{"formula": "cubic CuGaSn", "sg": "F-43m", "xc": "DFT-r2SCAN", "average DOS within approximately ±0.2 eV of the Fermi level [states/eV per atom]": 0.335, "⟨v_F⟩ [10⁵ m/s]": 11.85, "G_Hill [GPa]": 25.23, "modulus of elasticity (Hill average) [GPa]": 68.38, "C11 [GPa]": 110.8, "C12 [GPa]": 62.55}
{"formula": "orthorhombic Ti3Mn", "sg": "Immm", "case": "at 4.5 GPa", "xc": "DFT-PBEsol", "average DOS within approximately ±0.2 eV of the Fermi level [states/eV per atom]": 0.952, "⟨v_F⟩ [10⁵ m/s]": 2.784}
{"formula": "Sr3PdAs4", "sg": "Immm", "case": "+1.2% biaxial strain in the (001) plane", "xc": "DFT-PBEsol", "average DOS within approximately ±0.2 eV of the Fermi level [states/eV per atom]": 0.292, "total energy per atom referenced to zero strain [meV/atom]": 2.010, "mean in-plane stress (negative in compression) [GPa]": 1.029}
{"formula": "tetragonal LaCu3Si", "sg": "P4mm", "xc": "vdW-DF3-opt1", "average DOS within approximately ±0.2 eV of the Fermi level [states/eV per atom]": 0.593}
{"formula": "TiFeNiAl", "sg": "F-43m", "case": "+3% biaxial strain in the (001) plane", "xc": "DFT-HSE06", "remark": "doubtful", "average DOS within approximately ±0.2 eV of the Fermi level [states/eV per atom]": 0.242, "electron spin polarization in an energy window around E_F [%]": 82.87, "largest local magnetic moment (spin contribution) [μB]": 1.744}
{"formula": "Sr2PdAgN", "sg": "P4/mmm", "xc": "DFT-r2SCAN", "average DOS within approximately ±0.2 eV of the Fermi level [states/eV per atom]": 0.488, "ħω_p,ab [eV]": 2.387, "Drude plasma energy ħω_p along the c axis [eV]": 4.518, "ρ × λ (directional average) [10⁻¹⁶ Ω m²]": 21.96, "(ρλ)_ab [10⁻¹⁶ Ω m²]": 41.58, "ρλ along the c-axis [10⁻¹⁶ Ω m²]": 11.30}
{"formula": "monoclinic Ti2SSe3", "sg": "Pm", "case": "-3% uniaxial strain along [100]", "xc": "BEEF-vdW", "average DOS within approximately ±0.2 eV of the Fermi level [states/eV per atom]": 0.244, "total energy per atom referenced to zero strain [meV/atom]": 1.306, "σ (uniaxial, tension positive) [GPa]": -0.498}
{"formula": "tetragonal LaHf2Ga2", "sg": "I4/mmm", "xc": "MS-PBEl", "average DOS within approximately ±0.2 eV of the Fermi level [states/eV per atom]": 1.115}
{"formula": "trigonal CaWF6", "sg": "P312", "xc": "SCAN+rVV10", "average DOS within approximately ±0.2 eV of the Fermi level [states/eV per atom]": 1.727}
{"formula": "tetragonal Y2CuAl", "sg": "P4/mmm", "xc": "DFT (LDA)", "average DOS within approximately ±0.2 eV of the Fermi level [states/eV per atom]": 0.694, "⟨v_F⟩ [10⁵ m/s]": 3.251}
{"formula": "orthorhombic TaMoSi", "sg": "Cmcm", "xc": "DFT-HSE06", "average DOS within approximately ±0.2 eV of the Fermi level [states/eV per atom]": 0.374}
{"formula": "ZrV3Ru4", "sg": "P4/mmm", "xc": "AM05", "average DOS within approximately ±0.2 eV of the Fermi level [states/eV per atom]": 1.190, "electron spin polarization in an energy window around E_F [%]": 29.04, "largest local magnetic moment (spin contribution) [μB]": 1.012}
{"formula": "Ti2TaBi", "sg": "P4/mmm", "xc": "DFT-HSE06", "average DOS within approximately ±0.2 eV of the Fermi level [states/eV per atom]": 0.598, "⟨v_F⟩ [10⁵ m/s]": 4.102, "G_Hill [GPa]": 75.71, "modulus of elasticity (Hill average) [GPa]": 192.3, "C11 [GPa]": 227.8, "C12 [GPa]": 104.7}
{"formula": "monoclinic MnSnS4", "sg": "P2/m", "case": "+1.5% shear strain between [010] and [001]", "xc": "MS-PBEl", "average DOS within approximately ±0.2 eV of the Fermi level [states/eV per atom]": 0.052, "electron spin polarization in an energy window around E_F [%]": 24.18, "largest local magnetic moment (spin contribution) [μB]": 3.092}
{"formula": "MgTiGa2", "sg": "P4/mmm", "xc": "DFT-r2SCAN", "average DOS within approximately ±0.2 eV of the Fermi level [states/eV per atom]": 0.347, "⟨v_F⟩ [10⁵ m/s]": 5.595, "direction-averaged ω_p [eV]": 4.738, "ħω_p,ab [eV]": 4.543, "Drude plasma energy ħω_p along the c axis [eV]": 5.105, "ρ × λ (directional average) [10⁻¹⁶ Ω m²]": 15.34}
{"formula": "SrPtAgGe2", "sg": "I-4m2", "xc": "PBEsol+SOC", "average DOS within approximately ±0.2 eV of the Fermi level [states/eV per atom]": 0.486}
{"formula": "tetragonal Ag3Au2Zn", "sg": "P4/mmm", "case": "on the lattice of Mg3Au2Zn", "xc": "v2-sregTM", "average DOS within approximately ±0.2 eV of the Fermi level [states/eV per atom]": 0.269}
{"formula": "alpha-Ti", "xc": "HISS", "average DOS within approximately ±0.2 eV of the Fermi level [states/eV per atom]": 0.507, "⟨v_F⟩ [10⁵ m/s]": 4.549}
{"formula": "monoclinic Cu2HgSnSTe2Se", "sg": "Cm", "xc": "DFT-r2SCAN", "average DOS within approximately ±0.2 eV of the Fermi level [states/eV per atom]": 0.081}
{"formula": "LaCuSi", "sg": "P63/mmc", "case": "-4.5% uniaxial strain along [11-20], other dimensions held", "xc": "TM", "average DOS within approximately ±0.2 eV of the Fermi level [states/eV per atom]": 0.704}
{"formula": "rhombohedral MgRh5", "sg": "R32", "case": "-1.2% biaxial strain in the (0001) plane", "xc": "DFT-r2SCAN", "average DOS within approximately ±0.2 eV of the Fermi level [states/eV per atom]": 1.359, "total energy per atom referenced to zero strain [meV/atom]": 5.060, "mean in-plane stress (negative in compression) [GPa]": -5.079}
{"formula": "monoclinic CaSrSb2As2", "sg": "Pm", "xc": "PBEsol+SOC", "average DOS within approximately ±0.2 eV of the Fermi level [states/eV per atom]": 0.279}
{"formula": "Pt4Si3Ge", "sg": "Pm", "xc": "DFT-PBEsol", "average DOS within approximately ±0.2 eV of the Fermi level [states/eV per atom]": 0.231}
{"formula": "BaSnTe", "sg": "P-6m2", "xc": "DFT (LDA)", "remark": "doubtful: it relaxed to a cell whose proportions differ from the given one's by over 8%", "average DOS within approximately ±0.2 eV of the Fermi level [states/eV per atom]": 0.512, "⟨v_F⟩ [10⁵ m/s]": 6.471}
{"formula": "tetragonal Nb4Mo", "sg": "I4/m", "case": "+1% biaxial strain in the (001) plane, other dimensions held", "xc": "DFT-r2SCAN", "average DOS within approximately ±0.2 eV of the Fermi level [states/eV per atom]": 1.132, "total energy per atom referenced to zero strain [meV/atom]": 4.321, "mean in-plane stress (negative in compression) [GPa]": 3.953}
{"formula": "tetragonal Sn2GeSiAs4", "sg": "I-42m", "xc": "DFT-r2SCAN", "average DOS within approximately ±0.2 eV of the Fermi level [states/eV per atom]": 0.361}
{"formula": "tetragonal MoRu2Co", "sg": "P4/mmm", "case": "on the lattice of TaRu2Co", "xc": "TM", "average DOS within approximately ±0.2 eV of the Fermi level [states/eV per atom]": 0.884, "⟨v_F⟩ [10⁵ m/s]": 3.997, "electron spin polarization in an energy window around E_F [%]": -11.17, "largest local magnetic moment (spin contribution) [μB]": 0.262}
{"formula": "orthorhombic SrIrNi", "sg": "Imma", "xc": "vdW-DF3-opt1", "average DOS within approximately ±0.2 eV of the Fermi level [states/eV per atom]": 0.739}
{"formula": "orthorhombic Ti3MoCN3", "sg": "Pmm2", "xc": "DFT-PBEsol", "average DOS within approximately ±0.2 eV of the Fermi level [states/eV per atom]": 0.424, "G_Hill [GPa]": 187.4, "modulus of elasticity (Hill average) [GPa]": 467.2, "isotropic Poisson ratio (VRH)": 0.247, "polycrystalline longitudinal sound velocity [km/s]": 9.346, "aggregate shear-wave velocity V_S [km/s]": 5.420}
{"formula": "Ag2CuSiTe4", "sg": "I-42m", "case": "+3% uniaxial strain along [001], other dimensions held", "xc": "r2SCAN-L", "average DOS within approximately ±0.2 eV of the Fermi level [states/eV per atom]": 0.528}
{"formula": "tetragonal TaIrCoNi", "sg": "I-4m2", "case": "on the lattice of TaIrPtNi", "xc": "optB86b-vdW", "average DOS within approximately ±0.2 eV of the Fermi level [states/eV per atom]": 1.236, "⟨v_F⟩ [10⁵ m/s]": 2.438, "electron spin polarization in an energy window around E_F [%]": -47.72, "largest local magnetic moment (spin contribution) [μB]": 0.802}
{"formula": "trigonal ScLaPt2Al2", "sg": "P-3m1", "case": "at 12 GPa", "xc": "WC", "average DOS within approximately ±0.2 eV of the Fermi level [states/eV per atom]": 0.583}